optB86b-vdW run on triclinic In2Na2O3Rb2 in P-1 finished: net spin moment = 0.00 μB per atom